We ran MS2 on Al₆TaNb in P4/mmm, #123 (remark: doubtful: the average over energy may be far from the value at the Fermi level itself, and can even change the other way) and found that its density of states within about 0.2 eV of the Fermi level is 0.137 states/eV per atom.
We ran HSE06 on TlLi₃ in Fm3̄m, #225 (biaxially strained by +1% in the (111) plane) and found that its density of states within about 0.2 eV of the Fermi level is 0.343 states/eV per atom, its mean Fermi velocity is 9.722 10⁵ m/s, its energy relative to the unstrained cell is 0.663 meV/atom and its mean in-plane stress, positive in tension is 0.617 GPa.
When InAu₃ in Pm3̄m, #221 (in the unit cell of Pd₃In) is calculated with mBEEF, the density of states within about 0.2 eV of the Fermi level is 0.270 states/eV per atom and the mean Fermi velocity is 12.96 10⁵ m/s.
When AlCo₂Si in Fm3̄m, #225 (biaxially strained by +1.6% in the (110) plane) is calculated with HSE06, the density of states within about 0.2 eV of the Fermi level is 0.201 states/eV per atom, the spin polarisation near the Fermi level is 22.10 %, the largest spin moment on one atom is 0.947 μB, the energy relative to the unstrained cell is 6.500 meV/atom and the mean in-plane stress, positive in tension is 5.792 GPa.
When RuNi2Cu in P-6m2 (+0.5% biaxial strain in the (11-20) plane) is calculated with r2SCAN, the density of states within about 0.2 eV of the Fermi level is 0.987 states/eV per atom, the mean Fermi velocity is 3.459 10⁵ m/s, the energy relative to the unstrained cell is 0.728 meV/atom and the mean in-plane stress, positive in tension is 1.930 GPa.
We ran vdW-DF on Au₃ZnY₂Mg₂ in I4mm, #107 and found that its density of states within about 0.2 eV of the Fermi level is 0.544 states/eV per atom.
When MgY3C in Pm-3m is calculated with AM05 (remark: doubtful: the average over energy may be far from the value at the Fermi level itself, and can even change the other way), the density of states within about 0.2 eV of the Fermi level is 1.386 states/eV per atom.
We ran HSE06 on Heusler GaMnCo₂ (+4.5% strain along [111], no Poisson relaxation) and found that its density of states within about 0.2 eV of the Fermi level is 0.244 states/eV per atom, its spin polarisation near the Fermi level is 3.47 % and its largest spin moment on one atom is 4.071 μB. When unstrained GaMnCo2 (L21, Fm-3m) is measured, the ordered moment is 3 μB (for Mn).
When Au2ZnSnSeTe3 in Cm is calculated with optB88-vdW, the density of states within about 0.2 eV of the Fermi level is 0.198 states/eV per atom.
We ran PBEsol on PdMo₄ in Fmmm, #69 and found that its density of states within about 0.2 eV of the Fermi level is 0.663 states/eV per atom.
We ran r2SCAN on SnMn₂ in P4/nmm, #129 and found that its density of states within about 0.2 eV of the Fermi level is 0.594 states/eV per atom, its spin polarisation near the Fermi level is -37.56 % and its largest spin moment on one atom is 4.058 μB.
When GaAu₂Sr in R3̄m, #166 is calculated with PBEsol, the density of states within about 0.2 eV of the Fermi level is 0.443 states/eV per atom, the mean Fermi velocity is 7.864 10⁵ m/s, the shear modulus (Hill average) is 24.25 GPa, the Young's modulus (Hill average) is 64.32 GPa, the Poisson's ratio (Hill average) is 0.326 and the longitudinal speed of sound in a polycrystal is 3.084 km/s.
When NiZrSi₄ in R3̄m, #166 (in the unit cell of TiNiSi₄) is calculated with LDA (VWN), the density of states within about 0.2 eV of the Fermi level is 0.250 states/eV per atom.
We ran HSEsol on B1 ScS (uniaxially strained by +1.2% along [110]) and found that its density of states within about 0.2 eV of the Fermi level is 0.404 states/eV per atom, its mean Fermi velocity is 9.389 10⁵ m/s, its energy relative to the unstrained cell is 1.068 meV/atom and its uniaxial stress, positive in tension is 1.554 GPa.
We ran optB88-vdW on GaCuPtIr in F4̄3m, #216 and found that its density of states within about 0.2 eV of the Fermi level is 0.359 states/eV per atom and its mean Fermi velocity is 5.958 10⁵ m/s.
We ran LDA on CdPt₃ in Cmmm, #65 (in the unit cell of Pt₃In) and found that its density of states within about 0.2 eV of the Fermi level is 0.794 states/eV per atom and its mean Fermi velocity is 4.299 10⁵ m/s.
We ran PBEsol on GaCuNiLa in R3m, #160 (uniaxially strained by +3% along [11̄00]) and found that its density of states within about 0.2 eV of the Fermi level is 0.705 states/eV per atom, its mean Fermi velocity is 3.904 10⁵ m/s, its energy relative to the unstrained cell is 5.539 meV/atom and its uniaxial stress, positive in tension is 3.185 GPa.
When VCu3 in Pm-3m (on the lattice of VIr3) is calculated with HISS, the density of states within about 0.2 eV of the Fermi level is 0.367 states/eV per atom, the spin polarisation near the Fermi level is 3.11 % and the largest spin moment on one atom is 2.699 μB.
When Ru₂NbGe in Fm3̄m, #225 (in the unit cell of HfRu₂Ge) is calculated with r2SCAN, the density of states within about 0.2 eV of the Fermi level is 1.500 states/eV per atom, the mean Fermi velocity is 1.786 10⁵ m/s, the Drude plasma energy (mean over directions) is 3.473 eV and the resistivity times mean free path, ρλ (mean over directions) is 10.27 10⁻¹⁶ Ω m².
We ran r²SCAN+D4 on In₂Au₂Sb in P3̄m1, #164 (uniaxially strained by -4.5% along [112̄0]) and found that its density of states within about 0.2 eV of the Fermi level is 0.372 states/eV per atom.
We ran LDA on W₃Ru₂C₂N₃ in P6̄m2, #187 (in the unit cell of Nb₂W₃C₂N₃) and found that its density of states within about 0.2 eV of the Fermi level is 0.844 states/eV per atom.
When MoCu₂Br₆ in R3̄, #148 (biaxially strained by -2.4% in the (0001) plane) is calculated with PBEsol+SOC, the density of states within about 0.2 eV of the Fermi level is 0.471 states/eV per atom, the largest spin moment on one atom is 1.786 μB and the largest orbital moment on one atom, in size is 0.060 μB.
When ScSe in P6₃/mmc, #194 (in the unit cell of ScTe) is calculated with r2SCAN, the density of states within about 0.2 eV of the Fermi level is 0.823 states/eV per atom and the mean Fermi velocity is 2.967 10⁵ m/s.
When Cu5Ga in Cmmm (+2% biaxial strain in the (001) plane) is calculated with LDA, the density of states within about 0.2 eV of the Fermi level is 0.321 states/eV per atom.
We ran PBEsol+U on TiSc₂O in P6₃/mmc, #194 and found that its density of states within about 0.2 eV of the Fermi level is 0.794 states/eV per atom.
We ran HSE06 on NiAs-type TiAs in P63/mmc (+3% shear strain between [11-20] and [1-100]) and found that its density of states within about 0.2 eV of the Fermi level is 0.587 states/eV per atom and its mean Fermi velocity is 3.115 10⁵ m/s.
When BaCuAlSi2 in I-4m2 (+1.6% uniaxial strain along [001]) is calculated with SG4, the density of states within about 0.2 eV of the Fermi level is 0.271 states/eV per atom, the energy relative to the unstrained cell is 1.571 meV/atom and the uniaxial stress, positive in tension is 1.550 GPa.
We ran AM05 on ZnCa₄ in I4/mmm, #139 (in the unit cell of Sr₄Zn) and found that its density of states within about 0.2 eV of the Fermi level is 1.016 states/eV per atom.
We ran LDA on GaAg₂BaGe in I4mm, #107 and found that its density of states within about 0.2 eV of the Fermi level is 0.398 states/eV per atom.
We ran LDA on Ag₂CdPt in P6̄m2, #187 and found that its density of states within about 0.2 eV of the Fermi level is 0.359 states/eV per atom and its mean Fermi velocity is 8.835 10⁵ m/s.
We ran TPSS on AuIrHf₄ in P4/mmm, #123 (+3% strain along [001], no Poisson relaxation) and found that its density of states within about 0.2 eV of the Fermi level is 0.528 states/eV per atom.
When Ir₂Sc₃Mg in P4/mmm, #123 is calculated with vdW-DF-cx, the density of states within about 0.2 eV of the Fermi level is 0.475 states/eV per atom.